DFT results

MoC/2.8 nm HfO₂/0.7 nm SiO₂ (cap plane: 1 Al, O-plane vacancies: 3, contact-plane vacancies: 4, 2nd plane: 3 N) | drift-diffusion with the PBEsol/HSE06 barrier | gate-source threshold voltage: 0.480 V | areal carrier density in the channel: 2.56 10¹²/cm²